substitutional Si on the Al sublattice at the Σ5 (310)/[001] STGB in θ-CuAl2, solute concentration at the boundary of 1 atom/0.91 nm² / r2SCAN (remark: not checked against measurements) / energy of the solute at its most stable segregation site minus that on a substitutional site in bulk CuAl2: -0.22 eV